Computed values

When a vacancy on the Ga site near the interface of Al2O3 and In0.5Ga0.5As (110) (depth 1.0 Å into In0.5Ga0.5As from interface 1 (top In0.5Ga0.5As(110)/Al2O3 interface), bonded to 3 As and 1 O) is calculated with HISS (remark: one site in one model; a metastable level in HSE06; includes a wider rearrangement of the stack; not converged with the cell's size; the same calculation in HSE06 missed its lab check), the defect transition level (0/-1) above EV of In0.5Ga0.5As is 0.11 eV.